r2SCAN gives the (10-10) surface of Y3RhGa3Si2 [P-62m] (17.7 Å film) a work function Φ of 3.15 eV.
PBEsol gives a (10-10)-oriented surface of scandium rhodium arsenide (ScRhAs) [P-62m, #189] (5.7 Å thick film) a work function Φ of 3.67 eV.
PBEsol predicts that a (100)-oriented surface of TiBi2 intermetallic [Fddd, #70] (7.2 Å thick film) has a work function Φ of 4.17 eV.
HSEsol gives a (10-11)-oriented surface of Ti2Ta intermetallic [P6/mmm, #191] (4.5 Å thick film) (remark: doubtful: a label or description may not fit the structure that was computed) a work function Φ of 4.56 eV.
HSE12s predicts that a (100)-oriented surface of palladium tin telluride (Pd6SnTe2) [I4mm, #107] (6.0 Å thick film) has a work function Φ of 4.78 eV.
LDA predicts that the (10-10) surface of CaMgPt2Al2 [P-3m1] (11.4 Å film) has a work function Φ of 4.53 eV.
HSE06 predicts that a (100)-oriented surface of calcium palladium antimonide (Ca2Pd6Sb) [C2/m, #12] (9.5 Å thick film) has a work function Φ of 3.77 eV.
PBEsol predicts that a (11-20)-oriented surface of zirconium gallium nitride (Zr2GaN) [R3m, #160] (9.7 Å thick film) has a work function Φ of 3.04 eV.
WC gives the (010) surface of Cu2SnTe3 [Imm2] (12.9 Å film) a work function Φ of 4.44 eV.
HSE06 predicts that a (101)-oriented surface of CaIr2Zn4 intermetallic [I4/mmm, #139] (4.1 Å thick film) has a work function Φ of 4.45 eV.
r2SCAN+SOC gives the (010) surface of Pd3Au4Cu [C2/m] (4.0 Å film) a work function Φ of 5.32 eV.
PBEsol predicts that the (010) surface of LaPdCuSn2 [P21/m] (11.1 Å film) has a work function Φ of 4.07 eV.
WC predicts that a (001)-oriented surface of WNi8 intermetallic [I4/mmm, #139] (3.5 Å thick film) has a work function Φ of 4.62 eV.
r2SCAN+rVV10 gives a (110)-oriented surface of NbNiSn intermetallic [F-43m, #216] (8.4 Å thick film) a work function Φ of 4.83 eV.
r2SCAN gives a slab model of the (010) surface of indium germanide (In5Ge) (around 8 Å in thickness) a work function Φ of 3.88 eV.
SG4 predicts that the (110) surface of Sc3Ir2Zn [P4/mmm] (4.5 Å film) has a work function Φ of 3.49 eV.
vdW-DF-cx gives a (101)-oriented surface of barium copper oxide (Ba3Cu2O6) [I4/mmm, #139] (3.8 Å thick film) a work function Φ of 3.88 eV.
r2SCAN+SOC gives a (110)-oriented surface of TiTaWAl intermetallic [P4mm, #99] (11.5 Å thick film) a work function Φ of 4.83 eV.
PBEsol gives the (010) surface of CaNi2In2 [C2/m] (7.9 Å film) a work function Φ of 3.84 eV.
r2SCAN+rVV10 predicts that a (110)-oriented surface of manganese cobalt cadmium silicide (MnCoCdSi) [P4mm, #99] (5.8 Å thick film) has a work function Φ of 4.57 eV.
LDA gives a (001) film of Ba3Pd3Cu (about 15 Å thick (on the ordered crystal's own axes)) a work function Φ of 2.78 eV.
rMS-RPBEl predicts that a (001)-oriented surface of NbPt8 intermetallic [I4/mmm, #139] (5.9 Å thick film) has a work function Φ of 5.16 eV.
LDA gives a sheet of Zr3VS8 [R-3m] (2 layers) a work function Φ of 6.17 eV.
MS-PBEl gives a freestanding sheet of HfS2Te2Zr [C2/m, #12] (2-layer) a work function Φ of 4.94 eV.
PBEsol gives a (010)-oriented surface of Sr4RhAg intermetallic [C2/c, #15] (14.4 Å thick film) a work function Φ of 2.65 eV.
HSE06 predicts that the (101) surface of MgZr5Zn4 [P4/mmm] (13.0 Å film) has a work function Φ of 3.85 eV.
SG4 gives an ordered Mg1.5Zn1.5La(11-20) slab [R3m, #160] (12.5 Å thick film) a work function Φ of 3.36 eV.
PBEsol predicts that a (110)-oriented surface of ScW intermetallic [P4/nmm, #129] (9.1 Å thick film) has a work function Φ of 3.95 eV.
r2SCAN+SOC gives a (110)-oriented surface of TiNb intermetallic [I4/mmm, #139] (8.2 Å thick film) a work function Φ of 3.45 eV.
r2SCAN gives a (010)-oriented surface of nickel indium telluride (Ni2InTe) [Pbcm, #57] (10.2 Å thick film) a work function Φ of 4.39 eV.
r2SCAN+rVV10 predicts that a (0001)-oriented surface of Co2Pt3Ni intermetallic [P-3m1, #164] (6.4 Å thick film) has a work function Φ of 4.99 eV.
HSE03 gives the (110) surface of Mg3IrAu2 [P4/mmm] (11.0 Å film) a work function Φ of 4.23 eV.